surface-aminated monoclinic HfO₂(001) with 3.8 × 10¹⁴ bridging NH₂/cm² and 3.8 × 10¹⁴ bridging OH/cm², after adsorption of 7.6 × 10¹⁴ HCl/cm², periodic surface cell, 1.05 nm² in area by r2SCAN+rVV10 (remark: a rebuilt layer, which a real surface needn't reach; the starting surface has a lower form) → mean Bader charge before the modification (surface N bonded to 1 H of the added atoms) -1.33 e, mean Bader charge after the modification (surface N bonded to 1 H of the added atoms) -1.24 e, mean length of the intact back bonds to Hf before the modification (surface N bonded to 1 H of the added atoms) 2.200 Å, mean length of the intact back bonds to Hf after the modification (surface N bonded to 1 H of the added atoms) 2.341 Å
fluorinated wurtzite ZnO(0001), with 5.6 bridging F per nm², after adsorbing 0.9 HF per nm², 1.08 nm² cell by r2SCAN+rVV10 (remark: a rebuilt layer, which a real surface needn't reach; the polar slab has an unscreened field) → mean Bader charge before the modification (surface Zn bonded to 1 F of the added atoms) 1.34 e, mean Bader charge after the modification (surface Zn bonded to 1 F of the added atoms) 1.41 e, mean length of the intact back bonds to F, O before the modification (surface Zn bonded to 1 F of the added atoms) 2.039 Å, mean length of the intact back bonds to F, O after the modification (surface Zn bonded to 1 F of the added atoms) 2.054 Å
low (α) cristobalite SiO₂(101) with 4.9 nm⁻² single silanols, after F substitution of 2.5 nm⁻² OH, periodic surface cell, 1.63 nm² in area by r2SCAN+rVV10 → mean Bader charge before the modification (surface Si bonded to 1 F of the added atoms) 3.35 e, mean Bader charge after the modification (surface Si bonded to 1 F of the added atoms) 3.37 e, mean length of the intact back bonds to O before the modification (surface Si bonded to 1 F of the added atoms) 1.618 Å, mean length of the intact back bonds to O after the modification (surface Si bonded to 1 F of the added atoms) 1.610 Å